{"formula": "tetragonal AgZn2BO4", "sg": "I-4, #82", "case": "(101) surface", "xc": "r²SCAN", "remark": "may be polar", "surface energy [J/m²]": 0.84}
{"formula": "Cu2ZnGeTeSe3", "sg": "Cm", "xc": "r2SCAN+rVV10", "magnetic moment [μB per atom]": 0.00}
{"formula": "orthorhombic ZnSnAsP", "sg": "I2_12_12_1, #24", "xc": "r²SCAN", "magnetic moment [μB per atom]": 0.00}
{"formula": "orthorhombic SmGaSb2", "sg": "C222_1, #20", "case": "(131) surface", "xc": "r²SCAN", "remark": "on the Ga side of (131), C nearest to Ga, O to Sm, at a higher saddle than the lowest, with the bond at 1.22 Å", "transition-state energy for splitting CO2 in r2SCAN [eV]": 0.14}
{"formula": "monoclinic Sc5O7", "sg": "C2/m, #12", "case": "(101) surface", "xc": "r²SCAN", "adsorption energy of whole H2 in r2SCAN [eV]": -0.18}
{"formula": "trigonal BaBi2O6", "sg": "P-31m, #162", "case": "(0001) surface", "xc": "r²SCAN", "surface energy [J/m²]": 0.68}
{"formula": "monoclinic SrBiO3", "xc": "a fit to the RPA's screening (on r2SCAN's bands)", "inverse range of the screening [Å⁻¹]": 1.28}
{"formula": "orthorhombic Mn5GeSi2", "sg": "Cmcm, #63", "case": "(100) surface", "xc": "r2SCAN+rVV10", "surface energy [J/m²]": 1.88}
{"formula": "spinel cobalt rhodium oxide", "xc": "HSE06", "volume [Å³ per atom]": 10.9}
{"formula": "orthorhombic aluminium monosulfide", "sg": "Pnnm, #58", "xc": "r²SCAN", "magnetic moment [μB per atom]": 0.00}
{"formula": "scheelite-type barium molybdate(VI)", "sg": "I4_1/a, #88", "xc": "r²SCAN", "depth of the self-trapped hole's level [eV]": 2.06, "hole self-trapping energy [eV]": 0.667}
{"formula": "Cu2HfSe3", "sg": "C2/m", "xc": "HSE06", "calculated least direct gap [eV]": 1.45, "calculated band gap with spin-orbit coupling [eV]": 1.14}
{"formula": "tetragonal Bi3O2S3", "sg": "I4/mmm, #139", "case": "Zn(i) defect", "xc": "the study of a defect (r2SCAN+rVV10, against HSE06's band edges)", "defect's formation energy in mid-gap, under the growth that favours it [eV]": 1.64, "interstitial's formation energy in mid-gap, from its element [eV]": 0.10}
{"formula": "cubic ZnSc2S4", "sg": "Fd-3m, #227", "xc": "r2SCAN+rVV10", "shear modulus [GPa]": 37, "Young's modulus [GPa]": 96}
{"formula": "orthorhombic TiSn2O6", "sg": "Cmmm, #65", "xc": "r²SCAN", "density [g/cm³]": 6.09, "energy above competing phases [meV/atom]": 34, "cohesive energy [eV/atom]": 5.46}
{"formula": "Sc4C3", "sg": "I-43d", "xc": "HSE06+D3", "formation energy [eV per atom]": -0.71}
{"formula": "orthorhombic RbDy2Ag3Te5", "sg": "Cmcm, #63", "xc": "r²SCAN", "shear modulus [GPa]": 18, "Young's modulus [GPa]": 47}
{"formula": "YBi15Zr16O56", "sg": "R-3m", "xc": "r²SCAN", "volume [Å³ per atom]": 14.2}
{"formula": "hexagonal SrPt3Al2", "sg": "P6/mmm, #191", "xc": "r²SCAN", "calculated band gap [eV]": 0.00}
{"formula": "tetragonal Hf3GeO8", "sg": "I-42m, #121", "case": "(112) surface", "xc": "r²SCAN", "surface energy [J/m²]": 1.53}
{"formula": "monoclinic ordered Sc2Te2.5S0.5", "sg": "C2/m, #12", "xc": "HSE06", "calculated band gap [eV]": 0.00}
{"formula": "Ca18Ga17BSe18S27", "sg": "P3m1", "xc": "HSE06", "calculated band gap [eV]": 1.85}
{"formula": "orthorhombic Ta2Ni3Rh3", "sg": "Pmmm, #47", "xc": "PBEsol", "density [g/cm³]": 13.38, "energy above competing phases [meV/atom]": -1, "states at Fermi level [per eV per atom]": 0.53}
{"formula": "orthorhombic Ba2Y2O5", "sg": "Ima2, #46", "xc": "r²SCAN", "volume [Å³ per atom]": 18.6}
{"formula": "tetragonal Ba2AgScO4", "sg": "P4/mmm, #123", "case": "(001) surface", "xc": "r²SCAN", "remark": "may be polar", "surface energy [J/m²]": 1.04}
{"formula": "ErTaO4", "sg": "P2/c", "xc": "r2SCAN (on a learned potential's structures, which DFT didn't relax again where its forces were small, with any size correction from that potential's own relaxations)", "remark": "here with no correction for the supercell's size", "migration barrier for interstitial Cu along the easiest path [eV]": 0.649}
{"formula": "sillenite-type Bi12GeO20", "case": "(110) surface", "xc": "r²SCAN", "adsorption energy of whole CH4 in the try's functional [eV]": -0.12}
{"formula": "monoclinic Bi5Ru2O12", "sg": "C2/m, #12", "case": "(20-1) surface", "xc": "r²SCAN", "surface energy [J/m²]": 0.45}
{"formula": "triclinic Ba8CaNi7F32", "sg": "P1, #1", "xc": "r2SCAN+U", "volume [Å³ per atom]": 15.0}
{"formula": "padmaite (BiPdSe)", "case": "(100) surface, sites: 1", "xc": "RPA, on RPBE's structures", "adsorption energy of CO in the RPA [eV]": -0.38}
{"formula": "Ba3Yb4O9", "sg": "R3", "xc": "r²SCAN", "density [g/cm³]": 7.94, "energy above competing phases [meV/atom]": 0, "cohesive energy [eV/atom]": 5.71, "states at Fermi level [per eV per atom]": 0.00}
{"formula": "tetragonal Ti3Cu2", "sg": "I4/mmm, #139", "case": "O(i) defect", "xc": "r²SCAN", "binding energy of one added O atom [eV]": 5.95, "volume that one added O atom takes up [Å³]": 3.0, "change of the cell's net moment with one O atom added [μB]": 0.00}